Formula; Space group; Case; Functional; Remark; Result
Ta2MoS5Se; Cm; -; MS1; doubtful: it includes the strain energy of another functional's geometry; E_form -0.89 eV atom⁻¹
hexagonal ScZnIn; P6₃mc, hexagonal; (112̄0) slab, thickness t = 8.9 Å; HSE06 hybrid DFT; doubtful: it includes the strain energy of another functional's geometry; γ_surf 1.32 J m⁻²
La2GaAl4Si; Amm2; -; r2SCAN meta-GGA; -; "mass density 4.648 g cm⁻³; nearest-neighbor distance averaged over all atoms 2.808 Å; Al–neighbour distance averaged over the 6 closest atoms 2.722 Å; Si–neighbour distance averaged over the 6 closest atoms 2.703 Å"
tetragonal ordered Sr₀.₅Ca₀.₅RuGe; P4mm, tetragonal; neutral Ca vacancy defect (Vac_Ca), 24-atom host supercell; optB88-vdW; -; near-Fermi-level density of states (DOS, window half-width ≈ 0.4 eV) 0.537 states/eV per atom